Simulation summary

With DFT-PBEsol, we obtain for rhombohedral Ba6Mo3WO18 (barium molybdenum tungsten oxide) [R3] an energy of mixing from Ba3W2O9 and Ba3Mo2O9 in the R-3c structure of -0.512 meV/atom and a hole mass (harmonic mean over directions) of 5.239 m_e.